Simulation summary

loss of one O atom from adsorbed CH₃O to the Ir(211) surface, leaving CH₃* and O* | rev-vdW-DF2 (remark: this method missed its lab check) | E_a from the adsorbed reactant 1.45 eV
Cl occupying the oxygen site in amorphous 2:3:1 In-Ga-Zn oxide, charge +1, as a chloride ion, with Cl bonded to Ga at 2.26 Å, In at 2.49 Å, In at 2.92 Å | r2SCAN meta-GGA (remark: a learned potential made the glass) | highest defect-mode frequency in the harmonic, fixed-host approximation 344 cm-1 | atoms-in-molecules (AIM) charge on that chlorine atom -0.67 e